Simulation summary

formula; space group; case; theory; remark; result; expt.
antifluorite K2ReCl6; Fm-3m; -; DFT-r2SCAN; -; "directionally averaged hole effective mass (harmonic mean) 1.818 mₑ; maximum local spin moment 2.472 μB"; ordered moment = 2.6 μB (for Re, 4.2 K)
NaSc2AgO4; C2/m; -; WC; -; directionally averaged hole effective mass (harmonic mean) 1.854 mₑ; -
ordered Ba0.5Sr0.5TiO3; Cm; (001) in-plane biaxial strain of +3%, no out-of-plane cell relaxation; DFT-PBE; -; "directionally averaged hole effective mass (harmonic mean) 1.436 mₑ; strain energy 13.15 meV per atom; mean in-plane stress (negative in compression) 5.159 GPa"; -
HfSiO4; P-421m; -; DFT (LDA); -; directionally averaged hole effective mass (harmonic mean) 2.129 mₑ; -
ordered In0.25Ga0.75Se0.75S0.25; P3m1; -; r²SCAN+D3(BJ); -; directionally averaged hole effective mass (harmonic mean) 0.297 mₑ; -
CaCdO2; P-4m2; -; DFT-r2SCAN; doubtful; directionally averaged hole effective mass (harmonic mean) 2.180 mₑ; -
Si2GeO6; C222; (001) in-plane biaxial strain of +2.25%, no out-of-plane cell relaxation; DFT-PBEsol; doubtful; "directionally averaged hole effective mass (harmonic mean) 2.857 mₑ; strain energy 10.44 meV per atom"; -
tetragonal zircon BiVO4; I41/amd; +2.4% uniaxial strain along [110]; WC; -; directionally averaged hole effective mass (harmonic mean) 0.874 mₑ; -
BiScCaTe2Se2; P2/m; -; optB88-vdW; -; directionally averaged hole effective mass (harmonic mean) 0.425 mₑ; -
KY2CuS4; Cmcm; -1% biaxial strain in the (001) plane; DFT-PBEsol; -; "directionally averaged hole effective mass (harmonic mean) 0.639 mₑ; strain energy 1.671 meV per atom; mean in-plane stress (negative in compression) -1.232 GPa"; -
SiO2; Fd-3m; external pressure of 4.5 GPa; rev-vdW-DF2; doubtful; directionally averaged hole effective mass (harmonic mean) 1.502 mₑ; -
YGaInN3; Cm; -; DFT-PBEsol; -; directionally averaged hole effective mass (harmonic mean) 1.732 mₑ; -
CuI; P3m1; +1% equibiaxial strain in (0001); GLLB-SC; -; directionally averaged hole effective mass (harmonic mean) 0.603 mₑ; unstrained CuI (F-43m): hole mass = 1.4 m_e (from emission band temperature shift, exciton-electron collision emission)
TiCs3F7; P4/mbm; -; BLYP; doubtful; directionally averaged hole effective mass (harmonic mean) 3.250 mₑ; -
YAl5N6; C2/m; -; TPSS; -; directionally averaged hole effective mass (harmonic mean) 0.512 mₑ; -
Hf2LaNaO6; I-42m; -; DFT-r2SCAN; -; directionally averaged hole effective mass (harmonic mean) 1.196 mₑ; -
monoclinic MoRb2O4; -; -; DFT-PBE; -; directionally averaged hole effective mass (harmonic mean) 4.152 mₑ; -
K2TaNbO6; P4mm; -1% biaxial strain in the (001) plane; DFT-PBE; doubtful; directionally averaged hole effective mass (harmonic mean) 1.570 mₑ; -
ordered Sn0.75Si0.25C; P-43m; +0.8% equibiaxial strain in (001); DFT (LDA); -; "directionally averaged hole effective mass (harmonic mean) 0.500 mₑ; strain energy 1.477 meV per atom; mean in-plane stress (negative in compression) 2.079 GPa"; -
ordered Mg0.8Zn0.2O; I4/mmm; -; DFT-PBEsol; -; directionally averaged hole effective mass (harmonic mean) 0.831 mₑ; -
Mg2Zn2S3Se; P3m1; +2.4% biaxial strain in the (10-10) plane; BLYP+D3; -; "directionally averaged hole effective mass (harmonic mean) 0.605 mₑ; strain energy 8.794 meV per atom; mean in-plane stress (negative in compression) 2.598 GPa"; -
Al3Ga2Y3N8; Pm; cell parameters taken from In3Ga2Al3N8; DFT (LDA); doubtful; directionally averaged hole effective mass (harmonic mean) 2.976 mₑ; -
B2NP; Cm; -0.75% equibiaxial strain in (001); GFN1-xTB (tight binding); -; "directionally averaged hole effective mass (harmonic mean) 0.481 mₑ; strain energy 1.606 meV per atom; mean in-plane stress (negative in compression) -3.924 GPa"; -
ZrSc2BaO6; P4/mmm; -; DFT-r2SCAN; doubtful; directionally averaged hole effective mass (harmonic mean) 1.013 mₑ; -
ordered Al0.25In0.75N; P-43m; -; WC; doubtful; directionally averaged hole effective mass (harmonic mean) 0.914 mₑ; -
TiGe2O6; C2; -; DFT-PBEsol; doubtful; directionally averaged hole effective mass (harmonic mean) 3.943 mₑ; -
SnGe3Se3Te; Pm; +5.4% shear strain between [100] and [010]; SCAN; doubtful: the gap is so narrow that the bands may be inverted; directionally averaged hole effective mass (harmonic mean) 0.254 mₑ; -
Ba2SrF6; P-3m1; -; revPBE+D3(BJ); doubtful; directionally averaged hole effective mass (harmonic mean) 5.234 mₑ; -
tetragonal YOCl; -; -1.5% equibiaxial strain in (001); rev-vdW-DF2; -; directionally averaged hole effective mass (harmonic mean) 0.959 mₑ; -
delafossite RhCuO2; -; shear strain of +2.25% between the [0001] and [1-100] directions; DFT-PBEsol; doubtful; directionally averaged hole effective mass (harmonic mean) 1.959 mₑ; -
BaSnN2C2S2Cl2; Pm; -; DFT-PBEsol; doubtful; directionally averaged hole effective mass (harmonic mean) 0.950 mₑ; -
SnSi3C4; P-43m; +1.6% uniaxial strain along [111], other dimensions held; DFT (LDA); -; "directionally averaged hole effective mass (harmonic mean) 0.617 mₑ; strain energy 4.115 meV per atom; uniaxial stress (+ tensile, − compressive) 7.223 GPa"; -